Computed values

r2SCAN gives TiCo3 [R-3m, No. 166] (remark: doubtful) a DOS within ~0.4 eV of EF of 0.744 states/eV per atom, a DOS spin polarization near EF of -89.81 % and a largest on-site spin moment of 1.288 Bohr magnetons.

r2SCAN gives Rh2CdAu3Zn6 [I4mm, No. 107] a DOS within ~0.4 eV of EF of 0.254 states/eV per atom, a highest Gamma-point phonon wavenumber of the calculated cell of 236.8 cm-1 and a mixing energy relative to RhAu2Zn3 and RhCd2Zn3 in the P4/mmm structure of -12.16 meV/atom.